Simulation summary

## PdCo3Ni2 [P-6m2], -1.5% equibiaxial strain in (11-20), other strain components zero
optB88-vdW results
density of states within about 0.2 eV of the Fermi level: 1.072 states/eV per atom
spin polarisation near the Fermi level: -70.95 %
largest spin moment on one atom: 1.726 μB